DFT results

[DFT-r2SCAN] YCdInSn (No. 47): ρ = 7.41 g/cm3, energy above the convex hull of competing phases = 10 meV/atom, cohesive energy per atom = 3.20 eV/atom, density of states at the Fermi level = 0.45 per eV per atom
[DFT-r2SCAN] InAlO2 (No. 155): ρ = 5.13 g/cm3, energy above the convex hull of competing phases = 194 meV/atom, cohesive energy per atom = 5.18 eV/atom